We ran rev-vdW-DF2 on F₂I₄Ir [C2/m] (non-spin-polarized) and found that its E_form is -0.5 eV atom⁻¹.

We ran r2SCAN on RbY(TeO3)2 [P21/c] and found that its E_form is -2.0 eV atom⁻¹.

When Mg₂PdRh [Fm3̄m] is calculated with r2SCAN, the E_form is -0.6 eV atom⁻¹.

When BaHO₃P [R3m] is calculated with r2SCAN+rVV10, the E_form is -2.5 eV atom⁻¹.

We ran r2SCAN on Ba₂O₆PoTi [R3̄] and found that its E_form is -2.7 eV atom⁻¹.

We ran HSE06 on AsCa₂S₂Sc [I4/mmm] and found that its E_form is -2.0 eV atom⁻¹.

We ran r2SCAN+rVV10 on HKPbS₂ [R3m] and found that its E_form is -0.7 eV atom⁻¹.

When Al₂BCaRu₂ [P4/mmm] is calculated with r2SCAN, the E_form is -0.5 eV atom⁻¹.

We ran r2SCAN on Ba3Ti2GeO9 [Cm] and found that its E_form is -3.1 eV atom⁻¹.

When H₄SnZr₂ [I4/mcm] is calculated with r2SCAN, the E_form is -0.3 eV atom⁻¹.

We ran r2SCAN on C₂TcTi [P6₃/mmc] and found that its E_form is -0.4 eV atom⁻¹.

When In₄O₇Rb₂ [P3̄1m] is calculated with r2SCAN, the E_form is -1.8 eV atom⁻¹.